{"formula": "Sc2S3", "sg": "C2/c, monoclinic", "xc": "HSE", "calculated bandgap energy [eV]": 1.9, "measured": "Sc2S3 (Fddd): band gap = 2.78 eV"}
{"formula": "PdAuIn2", "sg": "P4/mmm", "case": "at 5 GPa", "xc": "r²SCAN", "unit-cell edge length a [Å]": 3.298, "ρ_calc [g/cm3]": 12.34, "mean nearest-neighbour distance [Å]": 2.834, "minimum distance from Pd to its nearest neighbors [Å]": 2.812, "maximum first-shell bond length around palladium [Å]": 2.812, "volume change [%]": -4.178}
{"formula": "RhCu3", "sg": "P6_3/mmc, hexagonal", "xc": "r²SCAN", "resistivity ρ at 300 K [μΩ-cm]": 17}
{"formula": "YC", "sg": "Cmcm", "xc": "HSE03", "calculated bandgap energy [eV]": 0.0}
{"formula": "IrV2C", "sg": "R3m, rhombohedral", "case": "+1% strain applied along the [11-20] axis", "xc": "GGA-PBEsol", "remark": "without LO-TO splitting", "ω_max(Γ) [cm^-1]": 757}
{"formula": "CdTiSO6", "sg": "P312", "xc": "r²SCAN", "effective mass of electrons [mₑ]": 0.61}
{"formula": "Pt4Nb", "sg": "I4/m, tetragonal", "xc": "r²SCAN", "calculated bandgap energy [eV]": 0.0}
{"formula": "CsO3Cl", "sg": "P2_1/m, monoclinic", "xc": "PBE0-1/3", "calculated bandgap energy [eV]": 8.9}